Compound  Case  Functional  Remark  W vacancy migration energy along [-111] [eV]  W vacancy migration energy along [1-12] [eV]
W self-diffusion along the coincidence interface of W(110) with Al-terminated α-Al2O3(0001)  matched at 11:4 surface cells, rotated by 7.1°, Al2O3 strained by 3% and -3.4%  RPBE  the same calculation in r2SCAN missed its lab check; an idealized interface; the cell's two interfaces act on each other across the thin layer  2.70  2.70